According to rev-vdW-DF2, bond cleavage in CH3CH2OH* to yield CH2CH2OH* and H* on Ru(0001) with an acetylacetonate adlayer of 2.5 ligands nm⁻² (1.59 nm² cell, acac: acetylacetonate) (remark: this method missed its lab check on clean surfaces' barriers; any barrier to entering the layer is left out) has a transition-state energy referenced to the vapor-phase reactant of -0.18 eV.

At the RPBE//rev-vdW-DF2 level, the reaction Si2H6* → 2 SiH3* on Ni/Si-terminated NiSi(111) precovered with 1.3 iPr-amd per nm² (1.54 nm² cell, iPr-amd: N,N'-diisopropylacetamidinate) (remark: any barrier to entering the layer is left out) shows a transition-state energy referenced to the vapor-phase reactant of 1.44 eV.

At the r²SCAN+rVV10//rev-vdW-DF2 level, the reaction (CH3)3CNH2* → (CH3)3CNH* + H* on Mo(110) with 1.1 toluene per nm² preadsorbed (1.75 nm² cell) (remark: the same calculation in rev-vdW-DF2 missed its lab check on clean surfaces' barriers; any barrier to entering the layer is left out) shows a transition-state energy referenced to the vapor-phase reactant of -0.68 eV.

According to RPBE//rev-vdW-DF2, scission of SiH3N(CH3)2* into N(CH3)2* and SiH3* on Si-terminated TiSi2 (111) in the C54 structure, precovered with 4.4 CH3CH(CH3)O per nm² (1.36 nm² cell) (remark: the layer has a lower arrangement that the search missed; the surface itself rearranges; counts from the reactant's rearranged layer; the top may be too high, as its layer is in a higher form than the reactant's; the search may have missed a lower arrangement of the layer) has a transition-state energy referenced to the vapor-phase reactant of 4.28 eV.

According to RPBE//rev-vdW-DF2, Ir(CH2CHCH2)(CO)3* → Ir(CH2CHCH2)(CO)2* + CO* on Ir(111) with 5.6 CO/nm² preadsorbed (1.61 nm² cell) (remark: the barrier may be far too high, as the path may not begin at the reactant's lowest pose) has a transition-state energy referenced to the vapor-phase reactant of 0.64 eV.

According to RPBE//rev-vdW-DF2, NiCl2* → NiCl* + Cl* on Al/Ni-terminated NiAl(110) with 3.2 preadsorbed CH3CH(CH2)CH3 per nm² (0.94 nm² cell) (remark: any barrier to entering the layer is left out) has a transition-state energy referenced to the vapor-phase reactant of -0.98 eV.

At the r²SCAN+rVV10//rev-vdW-DF2 level, the reaction Ti(N(CH3)2)2Cl2* → Ti(CH3NCH2)(N(CH3)2)Cl2* + H* on Al-terminated γ-TiAl(110) precovered with 17.5 Al per nm² (1.37 nm² cell) (remark: the same calculation in rev-vdW-DF2 missed its lab check on clean surfaces' barriers; the barrier may be too high, as the path starts above the reactants' lowest state; the barrier may be too low, as DFT didn't follow the whole path; the slab's lower magnetic state isn't used) shows a transition-state energy referenced to the vapor-phase reactant of -1.00 eV and an E_TS(covered) − E_TS(clean), both relative to the gas phase of 0.10 eV.

According to rev-vdW-DF2, the reaction Al(CH3CH(CH2)CH3)3* → Al(CH3CH(CH2)CH3)2* + CH3CH(CH2)CH3* on Al-terminated RuAl(100) precovered with 1.9 tmm per nm² (1.61 nm² cell, tmm: trimethylenemethane) (remark: this method missed its lab check on clean surfaces' barriers; any barrier to entering the layer is left out) has a transition-state energy referenced to the vapor-phase reactant of -0.13 eV.